Simulation summary

crystal & space group & case & method & result \\
\hline
Ti3Ru & Immm & (100) surface, 9.2 Å film & HSEsol & work function 3.3 eV \\
RhNiSi2 & P4mm, no. 99 & Pt-for-Ni substitution (Pt_Ni), 1/8 substitution & PBEsol+DMFT & largest lasting moment of a d shell in the paramagnet 0.045 μB; largest instantaneous moment of a d shell 1.140 μB \\
Ru2Cl5Br & Amm2, no. 38 & S-for-Cl substitution (S_Cl) (site 1 of 3), 1/20 substitution & r2SCAN+D3(BJ) & lattice constant a 5.655 Å; lattice constant b 10.56 Å; lattice constant c 6.205 Å; mean distance from the doped site to its 2 nearest neighbours 2.195 Å; change in volume per atom -0.131 % \\
FeCo3Ge & Cmcm, no. 63 & (001) facet, 5.9-Å-thick slab & optB88-vdW & theoretical band gap 0.0 eV \\